DFT results

1. isolated slab with 6 metal-atom layers built from bulk ferroelectric Pca21 ZrO2 in the (100) orientation, polarization along c, 1×2 in-plane cell, no adsorbates, 1 Sn-for-Zr substitutions per 51 Å² cell, dopants one cation layer below the surface: one-shot HSE06 on r²SCAN+rVV10 orbitals and geometries (remark: not checked against measurements) solution energy (taking up rutile SnO2 and giving off monoclinic ZrO2) 0.221 eV per Sn